Task: estimate the r²SCAN result for an In atom occupying a Zn lattice site in wurtzstannite Cu₂ZnSiSe₄ (1 of 4 replaced).
Answer: substitution energy 1.37 eV